triclinic TaGaF6 (P-1); DFT (r2SCAN); max. atomic moment: 0.84 Bohr magnetons; saturation magnetization: 0.22 T; min(E_non-FM) − E_FM: 1 meV per magnetic atom
SrGeO3 (P212121); DFT (r2SCAN); magnetization M: 0.00 Bohr magnetons per atom